We ran harmonic transition-state theory on r²SCAN+rVV10//rev-vdW-DF2 on the Langmuir–Hinshelwood step Ti(CH3CH(CH2)CH3)Br3(ad) + H(ad) → TiBr3(ad) + CH3CH(CH3)CH3(ad) on Al3Ti(110) with Al termination (remark: the same calculation in rev-vdW-DF2 missed its lab check on barriers; may include the slab's own magnetism; the program warned about an electronic state) and found that its common logarithm of the rate constant of the back reaction in s⁻¹ per site, at 300 °C and unit coverages is 0.6.
When the Sb + Re system (two neutral atoms in free space) (lowest electronic state found, head-on collision, by centre-of-mass energy) is calculated with scalar-relativistic Hartree-Fock (remark: not checked against measurements), the closest-approach distance at 1000 eV is 0.750 Å and the closest-approach distance at 3000 eV is 0.552 Å.
When the gas-phase ligand exchange CuCl + Al(CH3)3 → Cu(CH3) + Al(CH3)2Cl is calculated with PW6B95-D3(BJ)//ωB97X-D3(BJ) (remark: not checked against measurements), the H(products) − H(reactants) at 298 K is -32.7 kJ mol⁻¹.
We ran r2SCAN on an O atom (bonded to 1 In and 3 Ga; 3.15 Å from the defect) at an O vacancy (charge 0; the missing O was bonded to 2 Ga and 1 Zn; nearest metals Ga at 1.6 Å, Zn at 1.6 Å, Ga at 1.7 Å, Zn at 3.1 Å and In at 3.3 Å) in amorphous InGaZnO4 (remark: not checked against measurements; a learned potential made the glass; with the core hole its sign may differ) and found that its initial-state O 1s core-level binding energy shift relative to the O average in the defect-free film is 0.26 eV and its change in the atom's initial-state O 1s binding energy on introducing the defect is -0.08 eV.
When the etch step (*N)2GeF2 + H2O(g) → (*N)GeF2(OH) + *NH (H2O breaking the Ge-N back bond; once the site has reacted with 1 HF; Ge in place of the reacting Si atom; the site also has a dative bond to *NH2) on β-phase Si3N4 (0001) surface functionalized with NH2 at 6.0 groups/nm² and NH at 6.0 groups/nm² (1.50 nm² cell) is calculated with r²SCAN+rVV10, the Ge-O distance at the transition state (a bond that the reaction forms) is 1.94 Å, the N-H distance at the transition state (a bond that the reaction forms) is 1.38 Å, the oxygen–hydrogen separation in the transition state for the bond that breaks is 1.19 Å, the germanium–nitrogen separation in the transition state for the bond that breaks is 2.32 Å and the lower bound for the imaginary wavenumber at the transition state is 1097 cm⁻¹.
When Si-terminated tetragonal MoSi2(112) with one Mo atom 1.1 Å below the surface replaced by O (O relaxes off the site) is calculated with r²SCAN+rVV10 on rescaled rev-vdW-DF2 geometries (remark: the same calculation in rev-vdW-DF2 missed its lab check on pure metals; metastable, as the impurity lies over 1 eV lower away from the site), the energy to replace one molybdenum atom with oxygen, using gaseous H2O minus H2 as the source and solid molybdenum as the sink is 3.06 eV and the solute segregation energy (zero at the corresponding site 5.0 Å deep, negative where this site is more stable) is -0.98 eV.
We ran r²SCAN on r²SCAN+rVV10 geometries on a C atom (bonded to 3 H and Zn) of intact adsorbed ZnMe2 on clean NiSi(010) (Pnma setting, b the shortest axis) (coverage 0.89 per nm²) (remark: the thin slab distorts; the surface is metastable, as it has a lower form; at best metastable, as a reacted form is lower) and found that its net Bader charge of the carbon atom in the ground state is -0.23 e, its Bader charge on core-ionised C, counting the hole's positive charge is -1.15 e and its Bader electron gain ΔN of the adsorbate in response to core ionization (overestimates the transferred charge) is 0.52.
When SiH3SiH2SiH2 adsorbate on NiSi2(111), Si-terminated is calculated with r²SCAN+rVV10//rev-vdW-DF2 (remark: the same calculation in rev-vdW-DF2 missed its lab check; some starts fell apart, so it may be short-lived), the formation energy relative to SiH4(g) and H2(g) is -0.85 eV.
When the formation of the SiBr3⁺/Cl⁻ ion pair in electron collisions with free SiClBr3 molecules is calculated with r²SCAN-D4//ωB97X-D3(BJ) (remark: not checked against measurements), the Eth (thermochemical, 0 K) is 8.49 eV.
When a surface Hf atom (bonded to 6 O, and to Cl of the adsorbate; 1.4 Å below the adsorbate-free surface's top heavy atom; one of 4 alike) beside intact adsorbed HfCl4 on bare monoclinic-phase HfO2 (-111) substrate (coverage 0.76 per nm²) is calculated with HSE06 ΔSCF on r²SCAN+rVV10 geometries (remark: its lab check passed, but had no case like this; partly dissociated, with a bond stretched by over 18%; less sure for a transition metal in a compound), the Hf 4f7/2 BE shift from the substrate signal is 0.05 eV.
We ran r²SCAN+rVV10 on a 3-layer stack of MoS2 in AbA CaC AcA stacking (sites lettered from the bottom, anions in capitals) (remark: not checked against measurements) and found that its contribution of layer 2 from the bottom to the conduction band minimum is 100 % and its contribution of layer 3 from the bottom to the conduction band minimum is 0.00 %.
When an O atom (bonded to 1 In, 1 Ga and 1 Zn at 1.85 to 2.08 Å) (the higher in coupling of 2 such) in a-In–Ga–Zn–O with cation ratio In:Ga:Zn = 3:1:2 (defect-free, quenched sample 6) is calculated with r2SCAN (remark: such values missed their lab check; a learned potential made the glass), the ¹⁷O quadrupole coupling constant (C_Q) is 5.11 MHz and the quadrupole asymmetry parameter η is 0.73.
We ran PBE0-D3(BJ)/SMD//B3LYP-D4 with no outer waters on the aqueous conversion of [WO3(C2H4NO2)(OH)]²⁻ (distorted octahedral, singlet, ligand bound by 1 amine N and 1 carboxyl O) to [WO3(C2H4NO2)(OH)]²⁻ (trigonal bipyramidal, singlet, ligand bound by 1 amine N) (ligand, in any protonation state: glycinate) (remark: not checked against measurements) and found that its standard Gibbs energy change at 25 °C is -0.1 kJ mol⁻¹.
We ran HISS on an interstitial N2 molecule in amorphous In-Ga-Zn oxide (In:Ga:Zn = 2:2:1) (Fermi level at the conduction band minimum, against N2 gas) (remark: a learned potential made the glass; not checked against measurements; without dispersion) and found that its standard deviation of the energy of formation at charge 0 across sites neighbouring voids is 0.56 eV.
When the product complex of the gas-phase ligand exchange TiF4 + SiH(CH3)3 → TiHF3 + SiF(CH3)3 (singlet) is calculated with PW6B95-D3(BJ)//ωB97X-D3(BJ) (remark: not checked against measurements), the enthalpy relative to the separated reactants at 298 K is 4.4 kJ mol⁻¹.
We ran r²SCAN+rVV10 on wurtzite AlN with Zn on 25% of the cation sites and Ta on 12.5% of the cation sites (stress-free, one quasi-random Al30Zn12Ta6N48 cell) and found that its mean Born effective charge of nitrogen at right angles to the c axis is -2.61 e and its mean BEC of N along c is -2.82 e.
When an In atom (bonded to 5 O; 3.03 Å from the defect) at an O vacancy (charge 0; the missing O was bonded to 4 In; nearest metals In at 1.8 Å, In at 2.2 Å, In at 2.9 Å, In at 3.0 Å and In at 3.1 Å) in amorphous In2O3 is calculated with LAK on r²SCAN geometries (remark: such values missed their lab check, which had only other elements; a learned potential made the glass; it may ionize in a larger cell; includes a lasting rearrangement of the glass; the sign means little, as η is near 1), the ¹¹⁵In NQCC (C_Q) is -335 MHz.
When an O atom (bonded to 2 Ga and 1 Zn; 3.84 Å from the defect) at interstitial H (charge -1; as H on metal; nearest metals Zn at 1.6 Å, Zn at 1.8 Å, Zn at 2.8 Å, Zn at 3.2 Å and Ga at 3.3 Å) in amorphous Ga-Zn-O with Ga:Zn = 1:2 is calculated with HSE06 on r²SCAN geometries (remark: such values missed their lab check; a learned potential made the glass; usually not the lowest form at this charge; includes a lasting rearrangement of the glass), the ¹⁷O quadrupole coupling constant (C_Q) is 6.37 MHz.
We ran HSE06+rVV10 on r²SCAN+rVV10 geometries on single Hf atom on freestanding 1T-PtS2 monolayer with two S vacancies at nearest sites on opposite faces (remark: the same calculation in r2SCAN+rVV10 missed its lab check; the empty opening is metastable; a lower state that displaces an atom of the sheet isn't counted; a site away from the opening is lower) and found that its E_bind at the most favourable binding site, free-atom reference, positive when bound is 8.64 eV and its energy relative to an adatom on the pristine sheet at its deepest site is -2.73 eV.
When the reaction CO2* → CO* + O* on Al-terminated θ-CuAl2(001) is calculated with harmonic transition-state theory on rev-vdW-DF2 (remark: this method missed its lab check on barriers; the surface itself rearranges; the saddle is mainly another motion than the bond's breaking), the log₁₀ of the forward rate constant kf (s⁻¹) at 200 °C is 8.3, the log₁₀ of the forward rate constant kf (s⁻¹) at 300 °C is 9.1, the log₁₀ of the forward rate constant kf (s⁻¹) at 400 °C is 9.7, the common logarithm of the rate constant of the back reaction in s⁻¹ per site, at 300 °C and unit coverages is 2.3 and the log10 of the reactive sticking coefficient at 300 °C is 0.0.
When Sb_i in a-SiCN:H ([H] = 39 at.%) (charge +1, mean over cells' lowest sites) is calculated with r2SCAN (remark: this method missed its lab check; the glass is a bond-switching model), the minimum interatomic distance to Sb is 2.08 Å.
We ran r2SCAN on In-doped wurtzite GaN with In on 33.3% of cation sites ((0001) film at 0% biaxial strain, one quasi-random Ga32In16N48 cell, lowest unconstrained path found for polarization reversal in 48 formula units) (remark: not checked against measurements) and found that its ΔEsw (switching barrier) is 102.9 meV per formula unit.
We ran RPBE//rev-vdW-DF2 on the reaction Mo((CH3)3CNH)((CH3)3CN)(NH)* → Mo((CH3)3CN)2(NH)* + H* on Mo/N-terminated β-Mo2N(001) (remark: this method puts whole depositions too far uphill) and found that its ΔE_rxn (species adsorbed separately) is -0.06 eV.
We ran HSE06 on r²SCAN geometries on an O atom (bonded to 3 Ga; 3.84 Å from the defect) at an O vacancy (charge 0; the missing O was bonded to 3 Ga; nearest metals Ga at 1.5 Å, Ga at 1.7 Å, Ga at 2.2 Å, Ga at 3.3 Å and Ga at 3.5 Å) in non-crystalline Ga2O3 (remark: such values missed their lab check; a learned potential made the glass) and found that its ¹⁷O quadrupole coupling constant (C_Q) is 5.56 MHz.
When perovskite SrTiO3 ((111) film at -1% biaxial strain, space group C2/c) is calculated with r²SCAN+rVV10 (remark: not checked against measurements; its symmetry isn't settled), the O contribution to the valence band maximum is 0.98 and the Ti character of the CBM is 0.93.
We ran rev-vdW-DF2 on P in place of one Ta atom 0.9 Å below the N-terminated ε-TaN(10-11) surface (P relaxes off the site) (remark: metastable, as a structure with a displaced host atom lies lower) and found that its height of the phosphorus atom over the uppermost atoms of the pristine surface is -0.07 Å, its displacement Δr of P from its nominal lattice site is 1.57 Å, its r(P–nearest N) is 1.81 Å, its P Bader charge is -0.01 e and its maximum host-atom displacement is 1.15 Å.
We ran HSE06 on r²SCAN geometries on a Zn atom (bonded to 3 O; to 4 O without the defect; 3.48 Å from the defect) at an O vacancy holding two H (charge 0; as two H on metals; the missing O was bonded to 3 In and 1 Zn; nearest metals In at 2.1 Å, Zn at 2.3 Å, In at 2.5 Å, In at 2.6 Å and Zn at 3.4 Å) in a-In–Ga–Zn–O with cation ratio In:Ga:Zn = 1:1:2 (remark: such values missed their lab check; a learned potential made the glass; includes a lasting rearrangement of the glass) and found that its ⁶⁷Zn quadrupole coupling constant (C_Q) is 62.5 MHz.
When HCl* → Cl* + H* on Cl-precovered Mo(110) (8.9 Cl atoms/nm²) (1.12 nm² cell) is calculated with RPBE//rev-vdW-DF2 (remark: not checked against measurements; the layer rearranges into a higher form than its reference, and a lower one may exist), the ΔE_rxn (species adsorbed separately) is 0.27 eV.
We ran r²SCAN with HSE06 band edges on interstitial Pd (Pd_i) in monoclinic zirconia (remark: a lower state may be missing; such peaks were too low in GaN) and found that its emission peak energy for radiative hole capture in charge state 0 is 1.60 eV.
When one HF molecule in organosilicate glass (SiCOH) with one methyl group to three Si (modelled as Si30C10O55H30) is calculated with PBE0-D3(BJ) on r²SCAN+rVV10 geometries (remark: not checked against measurements; the glass is a bond-switching model), the median lowest-site insertion energy E_ins (5 cells, free-gas reference, negative = bound) is -0.48 eV.
When the formation of PH3 and InCl(OH)2(H2O) from HCl and In(OH)2(PH2)(H2O) in aqueous solution (undissociated molecules at 1 mol/L in pure water, no explicit solvent) is calculated with DLPNO-CCSD(T)/CBS//B3LYP-D4 plus ωB97M-V/SMD solvation (remark: checked against only a few measurements), the G(products) − G(reactants) at 25 °C is -66.4 kJ mol⁻¹.
We ran HSE06 on r²SCAN+rVV10 geometries on the SnS monolayer (SnS structure type) (at -1% biaxial strain, relaxed from a polar start) (remark: not checked against measurements) and found that its computed band gap is 2.12 eV.